DFT results

* Ba2O2S2Si (space group P21/m, no. 11): PBEsol isotropic aggregate V_S 2.272 km/s, elastic Debye temperature θ_D 271.9 K